Formula, Symmetry, Case, Theory, Remark, "Eb(solute–vacancy), with Eb > 0 for attraction [eV]"
tantalum disilicide, "P6222, #180", "Cu diffusion by exchange with a vacancy, Ta-site substitutional–vacancy pair, vacancy also on the Ta site", r2SCAN meta-GGA, not checked against measurements, 0.13
tungsten monocarbide, "P-6m2, #187", "Li diffusion by exchange with a vacancy, W-site substitutional–vacancy pair, vacancy also on the W site", r2SCAN meta-GGA, not checked against measurements, 0.54
titanium disilicide, "Fddd, #70", "Mo diffusion by exchange with a vacancy, substitutional on the Ti site, paired with V_Ti, lattice parameters a < b < c", RPBE on r2SCAN geometries, not checked against measurements, 0.12
copper dialuminide, "I4/mcm, #140", "Ag diffusion by exchange with a vacancy, Al-site substitutional–vacancy pair, vacancy also on the Al site", RPBE on r2SCAN geometries, not checked against measurements, 0.42
nickel monoaluminide, "Pm-3m, #221", "Ge diffusion by exchange with a vacancy, Al-site substitutional–vacancy pair, vacancy also on the Al site", PBEsol on r2SCAN geometries, not checked against measurements, 0.20
zirconium(III) nitride, "Fm-3m, #225", "Ti diffusion by exchange with a vacancy, Zr-site substitutional–vacancy pair, vacancy also on the Zr site", optB86b-vdW on r2SCAN geometries, not checked against measurements, 0.09
hafnium(III) nitride, "Fm-3m, #225", "Ru diffusion by exchange with a vacancy, N-site substitutional–vacancy pair, vacancy also on the N site", RPBE on r2SCAN geometries, not checked against measurements, 0.03
cobalt disilicide, "Fm-3m, #225", "Ru diffusion by exchange with a vacancy, Co-site substitutional–vacancy pair, vacancy also on the Co site", optB86b-vdW on r2SCAN geometries, not checked against measurements, 0.13
tungsten hemicarbide, "P-31m, #162", "Cu diffusion by exchange with a vacancy, W-site substitutional–vacancy pair, vacancy also on the W site", r2SCAN meta-GGA, not checked against measurements, 0.10
RuAl, Pm-3m, "Fe migration by the vacancy mechanism, on Ru's site, paired with a vacancy of Ru", PBEsol on r2SCAN geometries, not checked against measurements, 0.05
scandium trialuminide, "Pm-3m, #221", "Fe diffusion by exchange with a vacancy, Al-site substitutional–vacancy pair, vacancy also on the Al site", optB86b-vdW on r2SCAN geometries, not checked against measurements, -0.09
molybdenum monocarbide, "P-6m2, #187", "Cu diffusion by exchange with a vacancy, Mo-site substitutional–vacancy pair, vacancy also on the Mo site", RPBE on r2SCAN geometries, not checked against measurements, 0.53